Task: estimate the r²SCAN+rVV10 result for intermetallic ScNiPt₃Au (#160) (remark: doubtful: the cell and its end members may not have kept one structure).
Answer: energy of mixing from ScNi4Au and ScPt4Au in the F-43m structure -64.34 meV/atom